Simulation summary

Q: What does HSE06 ΔSCF on r²SCAN+rVV10 geometries give for a C atom (bonded to 3 H and Si; one of 2 alike) of intact adsorbed SiMe2Cl2 on amorphous HfO2 with 6.7 OH per nm² (coverage 0.84 per nm²) (remark: its lab check passed, but had no case like this; one small patch, and a learned potential made the glass; at best metastable, as a reacted form is lower; a bond of the surface opens)?
A: The C 1s binding energy (referenced to the vacuum level of the adsorbate-free surface, calibrated to one measured line) is 289.01 eV.

Task: estimate the HSE06 ΔSCF on r²SCAN+rVV10 geometries result for a C atom (bonded to 3 H and Si; one of 3 alike) of intact adsorbed SiMe3Cl on bare zinc-blende ZnS(110) (coverage 0.82 per nm²) (remark: its lab check passed, but had no case like this).
Answer: C 1s binding energy (referenced to the vacuum level of the adsorbate-free surface, calibrated to one measured line) 290.13 eV